formula & symmetry & system & functional & remark & result \\
\hline
Y5Ru2O12(100) surface & #12 & Y termination above Y and 2 O & r2SCAN & - & direction-averaged surface stress (tensile positive) 0.1 N/m \\
ZrCu4Ag(100) surface & #216 & a half-occupied layer of Ag termination above 2 Cu & r2SCAN & - & E_vac − E_F 4.5 eV \\
TiFeIrAl & #216 & V(Al) center & r²SCAN with HSE06 band edges & - & (-/0) acceptor level above the valence band 0.00 eV; (-/0) acceptor level below the conduction band 1.62 eV; (2-/-) double acceptor level above the valence band 0.01 eV; (2-/-) double acceptor level below the conduction band 1.61 eV; (3-/2-) triple acceptor level above the valence band 0.03 eV; (3-/2-) triple acceptor level below the conduction band 1.59 eV \\
Ta3B2 & #127 & dilute Au solute & r2SCAN & it replaces Ta & dissolution energy at saturation 1.87 eV; ΔV on adding the solute -0.4 Å³ per solute atom \\
Hf2TeS6 & #12 & V(S) center, Wyckoff position 4i (0.49, 0, 0.74), at the chemical potential limit that most favours the defect & r²SCAN+rVV10 with HSE06 band edges & - & formation energy (E_F = E_g/2) 1.30 eV \\
Bi4Sb2S9 & C2/c & (11-2) surface, ending in 3 S over 3 S and Bi4Sb2 & r²SCAN+rVV10 & - & direction-averaged surface stress (tensile positive) 0.1 N/m \\
BaTe2F10 & C2/c & - & HSE06 & - & calculated monolayer energy gap 6.99 eV \\
ZnSnxGe1−xAs2 (x = 0.125) & #122 & random alloy & r²SCAN+rVV10 & - & ΔE_mix 3.6 meV per atom; ΔH_mix/[x(1 − x)] 0.133 eV per shared site; crystallographic density D_x 5.39 g/cm3; relative volume of mixing ΔV_mix/V_Vegard 0.1 % \\
strontium tetraborate(110) surface & #31 & SrO termination above O, from the bulk band edges & r2SCAN & - & VBM depth below vacuum 6.6 eV \\
La6SbP2Se3 & C2/m & (100) surface, ending in La over SbSe and, on the other side, ending in La2PSe over La2PSe & r²SCAN+rVV10 & - & surface energy γ̄ (mean of top and bottom surfaces) 0.71 J m⁻²; mean surface stress (f_xx + f_yy)/2 (tension positive) 1.0 N/m \\
AgGaSiSe4 & #82 & Ag(Ga) center & r²SCAN+rVV10 with HSE06 band edges & further charges may be stable & (2-/-) double acceptor level above the valence band 1.27 eV; (2-/-) double acceptor level below the conduction band 1.38 eV \\
cesium dinitramide(110) surface & #29 & Cs termination above O and Cs, from the bulk band edges & r2SCAN & - & electron affinity 2.9 eV \\
2H-molybdenum sulfide selenide & #186 & Nb(Mo) center & r²SCAN+rVV10 with HSE06 band edges & - & (-/0) acceptor level above the valence band 0.08 eV; (-/0) acceptor level below the conduction band 1.28 eV \\
olivine-type Ca2SiSe4 & - & Li(Ca) center, 4c site (0.23, 0.25, 0.48) & r²SCAN+rVV10 with HSE06 band edges & further charges may be stable & N_unpaired (q = 0) 1; N_unpaired (q = -1) 0.00 \\
FeCoP(210) surface & #62 & P termination above Fe & r2SCAN & - & surface energy σ 1.6 J m⁻² \\
Co3C & Pnma & (100) surface, ending in Co over C & r2SCAN & - & surface energy σ 2.6 J m⁻² \\
Hf3CN2 & Immm & (010) surface, ending in Hf3CN2 over Hf3CN2 & r2SCAN & - & surface energy σ 1.8 J m⁻² \\
alpha-nickel molybdate(001) surface & - & 2 O termination above Ni, 2 O (out of 3 O) and 2 Mo, from the bulk band edges & HSE06 & - & electron affinity 4.1 eV \\
K2CdSb(SH)S3(011) surface & #2 & K termination above SH and S, from the bulk band edges & HSE06 & - & electron affinity 1.2 eV \\
Ba2NiF6(101) surface & #139 & a half-occupied layer of F termination above Ba & r²SCAN+U & - & m_loc of the uppermost Ni sites 1.70 Bohr magnetons \\
MgHf2Zn3(001) surface & #123 & Mg termination above Zn and, on the other side, Zn termination above Hf, Zn and Hf & r2SCAN & - & surface energy γ̄ (mean of top and bottom surfaces) 0.98 J m⁻²; mean surface stress (f_xx + f_yy)/2 (tension positive) -0.1 N/m \\
chromium niobate(010) surface & #12 & CrNbO4 termination above CrNbO4, from the bulk band edges & HSE06 & - & VBM depth below vacuum 6.8 eV \\
SrCa2Ni & #63 & - & r²SCAN+rVV10 & - & shortest Ca–Ni bond length 2.96 Å; shortest Sr–Ni bond length 3.03 Å \\
TiFeP & Pnma & (100) surface, ending in Fe over P and, on the other side, ending in Ti over Ti & r2SCAN & - & surface energy γ̄ (mean of top and bottom surfaces) 2.49 J m⁻²; mean surface stress (f_xx + f_yy)/2 (tension positive) 1.2 N/m \\